Computed values

rock-salt MgO with 4 Be for Mg in 16 formula units, one quasi-random cell, (111) film at +1% biaxial strain, space group P1, pseudocubic axes a ≤ b ≤ c by LDA (remark: not checked against measurements; for one orientation of the dopants; includes local shifts around the defects) -> avg. Mg polar shift ∥ a 0.045 angstrom, mean polar off-centring of magnesium along the b axis 0.051 angstrom, mean Mg polar displacement along the c axis 0.070 angstrom, P<sub>ionic</sub> from formal oxidation states 51.3 μC cm⁻²
MgO in the rock-salt structure with Be occupying 6 of the 16 Mg sites in the cell, most favorable arrangement found, cell and ions relaxed, space group P1, referred to pseudo-cubic axes a ≤ b ≤ c by LDA (remark: not checked against measurements; the rock-salt cell is probably only metastable; the rock-salt cell is far from its ideal form; includes local shifts around the defects) -> avg. Mg polar shift ∥ a 0.218 angstrom, mean polar off-centring of magnesium along the b axis 0.215 angstrom, mean Mg polar displacement along the c axis 0.085 angstrom, P<sub>ionic</sub> from formal oxidation states 16.7 μC cm⁻²